compound	symmetry	case	method	nearest-neighbor H-Al distance (charge state -2) [Å]	off-centre displacement of the H atom at charge -2 [Å]
ordered AlSb0.75As0.25	No. 215	H substituting for Sb, alloy with an ordered atomic arrangement	DD-RSH-CAM	1.75	1.71